Simulation summary

Compound & Case & Theory & Remark & Mean length of the stretching bonds [Å] \\
\hline
low-cristobalite SiO₂(101) (single-silanol coverage: 4.9 nm⁻²) & band of the antisymmetric Hf-N stretch of N bonded to two C and Hf (mixed with the rock of CH3 bonded to N; symmetric N-C stretch of CH3 bonded to N; one mode per cell) at the reacting site after the step Ge-O-H* + Hf(NMe2)4 → Ge-O-Hf(NMe2)3* + HNMe2 (earlier: GeCl4 binds at O-H and loses Cl as HCl, then H2O replaces the grafted group's Cl with OH, releasing HCl (three times)), in-plane cell area of 1.6 nm² & DFT-PBEsol & the product may have lower forms & 2.022 \\
AlN(10-10) with OH and H coadsorbed one per site on all first-layer Al and N atoms respectively & band of the antisymmetric Al-N stretch of NH bonded to three Al (one mode per cell) at the reacting site after the step O-H* + HfCl4 → O-HfCl3* + HCl, in-plane cell area of 0.9 nm² & HSE06-D3(BJ) & the product may have lower forms & 1.877 \\